DFT results

According to r2SCAN+rVV10, an unsupported 8-cation-layer (001) slab cleaved from ferroelectric o-HfO2 (Pca21) ([001] polar axis, adsorbate-free, equilibrium in-plane lattice, areas and face polarity taken before relaxation) (remark: not checked against measurements; the film left that phase as it relaxed, and what it became depends on the search) has a mean d(M–O_2c) at the P⁻ surface of 2.00 Å, a mean QTAIM charge of O coordinated by 2 cations at the negative-polarization surface of -1.26 e, a mean d(M–O_3c) at the P⁻ surface of 2.05 Å, a mean QTAIM charge of O coordinated by 3 cations at the negative-polarization surface of -1.29 e, a mean d(M–O_4c) at the P⁻ surface of 2.22 Å and a mean QTAIM charge of O coordinated by 4 cations at the negative-polarization surface of -1.37 e. At the r2SCAN+rVV10 level, an unsupported (001) nanosheet comprising 6 cationic layers of orthorhombic Pbcn-Hf0.5Zr0.5O2 (indices defined for lattice constants 5.0, 5.7, 5.2 Å, hafnium and zirconium occupying alternate planes, double-sided adsorption with 1 H2O per side in a 28 Å² cell) (remark: not checked against measurements) shows a ⟨M–O⟩ bond length of 2-coordinated surface O atoms of 1.97 Å, a mean Bader charge qB of μ_2-O at the surface of -1.26 e, a ⟨M–O⟩ bond length of 3-coordinated surface O atoms of 2.12 Å, a mean Bader charge qB of μ_3-O at the surface of -1.36 e, a mean metal–ligand bond length of surface OH species attached to 1 metal centre of 2.03 Å and a mean QTAIM charge of surface OH with 1 nearest-neighbour cation of -0.68 e.